Simulation summary

| crystal | method | remark | absolute VBM position (vacuum level = 0) [eV] | CBM energy relative to vacuum [eV] |
|---|---|---|---|---|
| bare Ge(100), with buckled dimers (p(2×2)) | r2SCAN+rVV10 | a thin slab's edges, which may be those of its other face | -4.95 | -4.65 |